DFT-r2SCAN run on S_Ni substitutional defect at the (110) twin boundary in MnP-type NiSi, replacing nickel 2.7 Å from the grain-boundary plane, one solute atom for every 0.68 nm² (remark: not checked against measurements) finished: E_seg relative to a substitutional site in bulk NiSi (negative if bound) = -0.28 eV